Computed values

We ran RPBE-D3//r2SCAN+rVV10 on TaCl5 adsorbed on bare amorphous InGaZnO4 (coverage 0.86 per nm², intact) (remark: not checked against measurements; partly dissociated, with a bond stretched by over 18%; one small patch, and a learned potential made the glass; a bond of the surface opens) and found that its adsorption energy (negative if bound) is -3.06 eV.
When CoCp(CO)2 adsorbed on Si(100)-(2×1), with one H on each dimer atom (coverage 0.85 per nm², intact) is calculated with ωB97M-V//r2SCAN+rVV10 (remark: not checked against measurements), the adsorption energy (negative if bound) is -0.50 eV.